{"formula": "Sr2CaMgF8", "sg": "I4/mmm, No. 139", "xc": "PET-MAD-S 1.6 (machine-learned potential)", "remark": "doubtful: the cell and its end members may not have kept one structure", "enthalpy of mixing ΔH_mix from the P4/mmm end members SrCaF4 and SrMgF4 [meV atom⁻¹]": 4.415}